DFT results

crystal	case	theory	Wiberg bond order (WBO) of the silicon–germanium bond to the leaving group	intrinsic atomic orbital (IAO) charge on the Si center [e]	IAO charge q(Ge) of the leaving atom [e]
second transition state in the aqueous oxidation of the Si-Ge bond of Si(GeH3)3-GeH3 (a cluster model of SiGe) by H2O2 with NH3	3 further explicit waters, etchant at 1 mol/L, its parts already together, multistep oxidation; at this point: Ge-O forms, Si-Ge breaks and O-O breaks	ωB97M-V/SMD//B3LYP-D4	0.72	0.39	0.22
second intermediate species formed when an aqueous HF2⁻ ion breaks the silicon–germanium bond of the SiGe model compound Si(OH)F2-GeH3	3 further explicit waters, etchant at 1 mol/L, associative path; at this point: adduct	ωB97M-V/SMD//B3LYP-D4	0.77	1.73	0.01